{"compound": "monoclinic ZrO2", "space_group": "P21/c", "system": "complex of O-site Cl and Zr-site Sc, charge +1, spin 1/2, on the O site with 3 Zr at a mean 2.09 Å, about C1 symmetry, nucleus: Zr with 7 O at 2.06 to 2.26 Å, 2.26 Å from the atom with the most spin", "method": "r²SCAN on HSE06 geometries", "remark": "this charge is never the stable one; the isotropic part lacks core polarization; in a test radical the isotropic part was over 25% off the all-electron value", "b(⁹¹Zr) (axial hf coupling, A∥ = a + 2b) [MHz]": 0.35}